Computed values

* theta-aluminium oxide, Mg-H pair (Mg_Al–H_i), charge +1, spin 1/2, on the Al site with 6 O at a mean 1.93 Å, about C1 symmetry, nucleus: Al with 6 O at 1.87 to 1.98 Å, 1.98 Å from the atom with the most spin: PBEsol on HSE06 geometries (remark: HSE06, which gave the structure, may spread the hole too far; the isotropic part lacks core polarization) a_iso(²⁷Al) -10.6 MHz, ²⁷Al anisotropic hyperfine constant b (A∥ = a + 2b) 0.47 MHz
* 2H-aluminium nitride, Sb replacing N (Sb_N), charge -1, spin 1/2, about Cs symmetry, nucleus: Al with 3 N at 1.92 to 1.93 Å, 1 Sb at 2.41 Å and 2 Al at 2.61 to 2.63 Å, with the most spin: PBEsol on HSE06 geometries (remark: the isotropic part lacks core polarization) a_iso(²⁷Al) 272 MHz, ²⁷Al anisotropic hyperfine constant b (A∥ = a + 2b) 23.4 MHz